Computed values

| Formula | Symmetry | System | Functional | Remark | Result |
|---|---|---|---|---|---|
| decomposition of adsorbed CHCC to adsorbed CH and adsorbed C2 on Al/Ir-terminated IrAl(110) | - | - | rev-vdW-DF2 | - | length of the breaking C-C bond at the TS 1.99 angstrom; magnitude of the imaginary frequency at the transition state in the rigid-slab approximation 469 cm⁻¹; q<sub>ads</sub>(TS), net Bader charge -1.55 e; zero-point energy correction to the forward activation energy -0.05 eV |
| tetragonal (P42/nmc) ZrO2 with Sr on 3.12% of the cation sites and compensating vacancies on 1.56% of the O sites | - | clamped to the polar phase's (001) plane at 0% biaxial strain, in its own lowest orientation, one quasi-random Zr31SrO63 cell | DFT-PBEsol | the same calculation in r2SCAN+rVV10 missed its lab check; the tetragonal cell is distorted, and is tetragonal only on average; functionals disagree widely | average low-frequency dielectric constant at constant strain 35.7; zero-frequency out-of-plane permittivity, strain-clamped, with in-plane fourfold axis 43.7; lowest eigenvalue of the clamped static dielectric tensor 21.2; intermediate principal value of the clamped static dielectric tensor 41.5; ε<sub>max</sub>^S (static, largest principal value) 44.6 |
| alpha-quartz O<sub>2</sub>Si | - | C replacing O neighboring Ge replacing Si, charge -1, spin 1/2, about C1 symmetry, nucleus: C with 1 Si at 1.76 Å and 1 Ge at 1.82 Å, part of the defect and with the most spin | DFT-HSE06 | - | A<sub>iso</sub>(¹³C) 57.4 MHz; ¹³C anisotropic hyperfine parameter b (A∥ = a + 2b) 66.0 MHz; spin-up minus spin-down electron count in the atom's Voronoi cell 0.818 electrons; local s-channel spin population (PAW-sphere projection) 0.021 electrons; PAW-sphere p spin population of the atom 0.366 electrons |
| mixed H/Br-terminated Si(100)-(2×1), made from the one-H-per-dimer-atom surface by replacing 0.8 H per nm² with Br | - | surface area of 1.18 nm² per cell | HSE06//r2SCAN+rVV10 | r2SCAN+rVV10 missed its lab check on level shifts | E<sub>vac</sub>(modified) − E<sub>vac</sub>(unmodified), each relative to the potential deep in the slab 0.22 eV |
| CH3NC(CH3)NCH2 adsorbed on Al-terminated RuAl(100) | - | - | r2SCAN+rVV10//rev-vdW-DF2 | the same calculation in rev-vdW-DF2 missed its lab check on binding energies | harmonic ΔG<sub>ads</sub> at 200 °C, 10 Pa -1.91 eV; harmonic ΔG<sub>ads</sub> at 300 °C, 10 Pa -1.60 eV; harmonic ΔG<sub>ads</sub> at 400 °C, 10 Pa -1.29 eV |
| gas-phase reaction Al(CH3CH(CH3)O)(CH3)2 + Si(O)(OSiH3)2 → Al(OSi(OSiH3)2(OCH(CH3)2))(CH3)2 | - | second reactant: a molecular model of a silanone, which is an Si=O; surface modeled: silica | ωB97X-D3(BJ) | the new group bends back onto the metal, which a surface may not allow | Al···O distance for the cleaved bond in the product 4.06 angstrom; Mayer's bond order for the ruptured aluminum-oxygen bond in the reaction product 0.00; r(Al–O) for the bond formed in the product 1.72 angstrom; MBO(Al–O) for the new bond in the product 1.01; r(Si–O) for the bond formed in the product 1.63 angstrom; MBO(Si–O) for the new bond in the product 1.22 |
| MoN | #62 | Si diffusing interstitially, axes b < c < a | DFT-r2SCAN | not checked against measurements; the perfect host can distort, which makes this less sure | migration energy along [010] 1.85 eV; migration energy in the (100) plane 1.87 eV; migration barrier in all three dimensions 2.92 eV; transition-state solution energy of Si, highest saddle, vs. elemental bulk Si 8.25 eV |
| isolated neutral N–N atom pair | - | head-on impact, CM-frame energies, lowest electronic state obtained | scalar-relativistic CCSD(T) | not checked against measurements | r<sub>min</sub> at 1 eV 0.831 angstrom; r<sub>min</sub> at 3 eV 0.814 angstrom; r<sub>min</sub> at 10 eV 0.766 angstrom; r<sub>min</sub> at 30 eV 0.682 angstrom; r<sub>min</sub> at 100 eV 0.544 angstrom; r<sub>min</sub> at 300 eV 0.386 angstrom |
| ZB AsIn | - | Zn replacing In, defects of charge -1, ignoring scattering from mobile carriers | HSE06 (partly with r2SCAN force constants) + T-matrix and Boltzmann transport | the same calculation in r2SCAN missed its lab check on dopants that give free carriers; the defect's scattering is probably a little low; the change in the bonds probably reaches beyond the atoms calculated | threshold defect concentration (10% decrease in lattice thermal conductivity κ<sub>lat</sub>, 300 K) 6.4e+19 per cm³ |
| TS2 (B–O hydrolysis assisted by H<sub>3</sub>PO<sub>4</sub>, B<sub>2</sub>O<sub>3</sub> model cluster B(OH)<sub>2</sub>-OB(OH)<sub>2</sub>, aqueous phase) | - | 3 further explicit waters, etchant at 1 mol/L, associative path; at this point: B-O breaks and 2 H transfers | B3LYP-D4/C-PCM | - | d(B–O) for the bond to the leaving group 1.576 angstrom; modulus of the imaginary frequency ω<sub>i</sub> 683 cm⁻¹ |
| bare TiN(100) | - | full inhibitor layer of ethanethiol (bound by EtSH → C2H5S* + ½ H2), 1.78 nm² cell, 5.0 molecules per nm² | rev-vdW-DF2//r2SCAN+rVV10 | r2SCAN+rVV10 missed its lab check on layers' densities and losses | mean ΔE<sub>rxn</sub> per molecule -1.16 eV; reaction energy for re-adsorption of the most weakly bound molecule -1.04 eV |
| Mg-W co-doped wurtzite GaN with 25% Mg and 8.33% W on the cation sites | - | stress-free, Ga<sub>32</sub>Mg<sub>12</sub>W<sub>4</sub>N<sub>48</sub> SQS supercell, one configuration | DFT-r2SCAN | the same calculation in HSE06 missed its lab check | calculated E<sub>gap</sub> (counting any defect levels) 0.86 eV |
| the reaction SiClOCH(CH2N(CH3)2)(CH3)* → SiOCH(CH2N(CH3)2)(CH3)* + Cl* on Ni/Si-terminated NiSi(111) | - | - | RPBE//rev-vdW-DF2 | - | transition-state energy relative to the adsorbed reactant 0.55 eV |
| amorphous oxide of Ga and Zn in the atomic ratio 1:1 | - | O atom (bonded to 3 Ga and 1 Zn; to 3 Ga without the defect; 3.33 Å from the defect) at an O vacancy holding one H (charge -1; as H on metal; the missing O was bonded to 3 Ga; nearest metals Ga at 1.8 Å, Ga at 1.9 Å, Ga at 2.3 Å, Zn at 3.1 Å and Zn at 3.2 Å) | DFT-r2SCAN | such values missed their lab check; a learned potential made the glass; metals trap two of the electrons, and in HSE06 such forms are almost never as stable as charge +1 | C_Q (e²qQ/h) of ¹⁷O -2.48 MHz; η<sub>Q</sub> 0.73 |
| amorphous indium gallium zinc oxide with an atomic ratio of In:Ga:Zn = 3:1:1 | - | O atom (bonded to 3 In and 1 Zn at 2.06 to 2.29 Å), quenched sample no. 2, free of defects | LAK on r2SCAN geometries | such values missed their lab check; a learned potential made the glass | C_Q (e²qQ/h) of ¹⁷O 2.89 MHz |
| zinc-blende AsGa | #216 | Ti replacing Ga, total spin moment of 1 μB in the 0 charge state and 2 μB in the -1 charge state | DFT-HSE06 | such values missed their lab check | Franck–Condon shift d<sub>FC</sub> in charge state 0, from the geometry of charge state -1 0.09 eV; HR factor, q = 0, starting at the q = -1 geometry 4.2; energy of the effective phonon mode at charge 0, 1D configuration coordinate for the 0/-1 transition 19 meV; Franck–Condon shift d<sub>FC</sub> in charge state -1, from the geometry of charge state 0 0.09 eV; HR factor, q = -1, starting at the q = 0 geometry 4.1; energy of the effective phonon mode at charge -1, 1D configuration coordinate for the 0/-1 transition 19 meV |
| zinc-blende Si<sub>0.5</sub>Ge<sub>0.5</sub> | - | P replacing Ge, an ordered alloy, charge +1, atom: Si with 1 P at 2.36 Å and 3 Ge at 2.42 Å, 2.4 Å from the defect | r2SCAN ΔSCF | such values missed their lab check; one k-point can split like atoms by about 0.3 eV; the frozen core may make Si's shifts 10 to 20% too large | Si 2p core-level shift relative to the perfect crystal 0.79 eV; Si 2p BE shift due to initial-state effects, relative to the perfect lattice 0.77 eV; core-hole screening component of the silicon 2p XPS chemical shift vs. the defect-free crystal 0.02 eV |
| interstitial H in amorphous InGaZnO4 | - | charge -1, with H bonded to Zn at 1.59 Å, Zn at 1.74 Å, and 2.42 Å from the nearest O | DFT-r2SCAN | a learned potential made the glass; this method's wavenumbers just missed their lab check | maximum harmonic vibrational wavenumber of H 1777 cm⁻¹; net atomic charge of H from Bader analysis -0.44 e |
| F_i in a-Ga-Zn-O (Ga:Zn = 1:5) | - | -1 charge state, F as fluoride coordinated to two Zn atoms at 1.95 and 2.08 Å | DFT-r2SCAN | a learned potential made the glass | highest harmonic vibrational frequency of the defect atoms (host fixed) 409 cm⁻¹; net Bader charge of that fluorine atom -0.80 e |
| Σ7 (21-30) twin boundary in WC-type MoP | - | - | DFT-r2SCAN | - | maximum interstitial hole radius (hole center to nearest nucleus) 2.11 angstrom |
| clean m-HfO<sub>2</sub>(001) | - | C atom (bonded to 3 H and C) of intact adsorbed EtSH, surface coverage 0.95 nm⁻² | r2SCAN on r2SCAN+rVV10 geometries | the surface is metastable, as it has a lower form; at best metastable, as a reacted form is lower | net Bader charge of the carbon atom in the ground state 0.01 e; final-state Bader charge of C, including the core-hole charge -1.11 e; increase in the adsorbate's Bader electron population with the core hole (an overestimate of the charge transfer) 0.12 |
| single Rh atom on unsupported monolayer hexagonal BN with one B vacancy at 2% equibiaxial tensile strain | - | at its final position after adsorption | r2SCAN+rVV10 | this method missed its lab check | magnitude of z relative to the sheet midplane 1.06 angstrom |
| bond scission in Ta(NH)Br<sub>3</sub>* to give TaBr<sub>3</sub>* and NH* on the N-terminated ε-TaN(10-11) slab | - | - | r2SCAN+rVV10//rev-vdW-DF2 | this method puts whole depositions too far uphill | reaction energy at infinite separation of the adsorbed species -0.24 eV |
| α-PbO2-type TiO2 with 1 N for O and 1 F for O in 16 formula units | - | lowest arrangement found, stress-free | HSE06 on r2SCAN+rVV10 geometries | the same calculation in r2SCAN+rVV10 missed its lab check; these methods wrongly put other TiO2 phases below rutile; the α-PbO2-type cell's phonons weren't tested | E − E<sub>rutile</sub> 0.0 meV per formula unit |